DFT results

[HSE06-D3(BJ)//r2SCAN+rVV10 with a ωB97M-V cluster correction] Si0.5Ge0.5(100)-2×1 capped with one F per dimer atom, etch step (*Ge)GeF3 + F(g) → *Ge• + GeF4(g) (F• breaking the last Ge-Ge back bond; once the site has reacted with 2 F2), cell area 1.22 nm² (remark: not checked against measurements; one random arrangement of the alloy; other bonds change too): net reaction energy including product desorption, relative to the separated reactants = -2.70 eV, ΔE from separated reactants to adsorbed products, prior to desorption = -3.24 eV, E_des(product) = 0.55 eV
[optB88-vdW//rev-vdW-DF2] CN* → C* + N* on Co/Si-terminated CoSi2(110) (remark: not checked against measurements): reaction energy with each species adsorbed separately = 0.24 eV
[rev-vdW-DF2//r2SCAN+rVV10] α-cristobalite SiO2(101) slab with 4.9 single Si–OH groups per square nanometer of surface, reaction Zn-O-H* + SiH(NMe2)3 → Zn-O-SiH(NMe2)2* + HNMe2 (next cycle's ligand exchange; following O-H* + ZnMe2 → O-ZnMe* + CH4 and then O-ZnMe* + H2O → O-Zn(OH)* + CH4; the grafted Zn is bonded to one O and one OH of the surface), simulation cell of area 1.63 nm² (remark: not checked against measurements; the by-product is still bonded; the reference surface relaxed to a lower form): reaction energy ΔEr before product desorption, referenced to the separated reactants = -0.63 eV, ΔE_des (gaseous product) = 0.01 eV
[rev-vdW-DF2] reaction Zr(CH3O)(MeCp)(CH3)* → Zr(CH3O)(CH3)* + (MeCp)* on Al-terminated D023-ZrAl3(110) (remark: this method puts whole depositions too far uphill): reaction energy with each species adsorbed separately = 0.83 eV
[RPBE//rev-vdW-DF2] the reaction cyclo[CH2CH2CH2CH2CH2CH2]* → cyclo[CH2CH2CH2CH2CH2CH]* + H* on Rh(100) (remark: not checked against measurements): reaction energy with each species adsorbed separately = 0.38 eV
[RPBE//r2SCAN+rVV10] amorphous Si3N4 with 4.3 NH2 and 4.3 NH per nm², etch step (*N)2SiF2 + HF(g) + HF(g) → (*N)SiF3 + *NH + HF(g) (HF breaking the Si-N back bond, with a second HF as the proton's relay; once the site has reacted with 1 HF), at the Si that starts bonded to F at 1.59, F at 1.60, N at 1.71 and N at 1.73 Å, whose 1.71 Å bond breaks, 1.16 nm² cell (remark: not checked against measurements; its edge-sharing tetrahedra may be unusually reactive; one patch of a glass that a learned potential made; one site of one small amorphous model; the surface is metastable, as it has a lower form): energy of the separated products relative to the separated reactants = -0.65 eV, reaction energy before product desorption (relative to isolated reactants) = -0.77 eV
[RPBE//rev-vdW-DF2] elementary step MoO2* → MoO* + O* on C-covered Mo(110) with 7.1 preadsorbed C atoms per nm², A = 1.12 nm² (remark: this method puts whole depositions too far uphill; the surface itself rearranges; the layer rearranges into a higher form than its reference, and a lower one may exist; the layer rearranges into a lower form than its reference; the layer has a lower arrangement that the search missed; the search may have missed a lower arrangement of the layer; may include a further rebuilding of the surface): reaction energy with each species adsorbed separately = -0.55 eV
[r2SCAN+rVV10//rev-vdW-DF2] SiH3Cl(ads) → SiH2Cl(ads) + H(ads) on WSi2(112) (tetragonal, Si termination, Cl precoverage 8.0 nm⁻²), A = 1.24 nm² (remark: not checked against measurements; the surface itself rearranges; the layer rearranges into a lower form than its reference; the layer rearranges into a higher form than its reference, and a lower one may exist; the layer has a lower arrangement that the search missed; may include a further rebuilding of the surface): reaction energy with each species adsorbed separately = 0.07 eV